- amorphous InGaZnO4 (cooled at 3 K/ps), Zn atom (bonded to 4 O; to 5 O without the defect; 2.53 Å from the defect) at an O vacancy (charge +2; the missing O was bonded to 1 In, 1 Ga and 2 Zn; nearest metals Ga at 1.9 Å, In at 2.1 Å, Zn at 2.5 Å, Zn at 2.5 Å and In at 3.7 Å): r²SCAN (remark: not checked against measurements; a learned potential made the glass; without the cell's charged background, about 0.2 eV higher per unit of positive charge; with the core hole its sign may differ) initial-state Zn 1s binding-energy shift (relative to its element's mean in the defect-free film) 0.37 eV, initial-state Zn 1s binding-energy shift (relative to the same atom without the defect) 0.31 eV